Cd2Zn4S5Se (R3m) by SCAN0 → theoretical band gap 3.29 eV
tetragonal AlCaGa3 (#107), in the BaGa3Al lattice by AM05+SOC → theoretical band gap 0.00 eV
trigonal KScTe2 (#164), in the ScAgTe2 lattice by vdW-DF2 → theoretical band gap 0.86 eV
In3Ga5Sb8 (I-4m2) by HLE16 → theoretical band gap 0.00 eV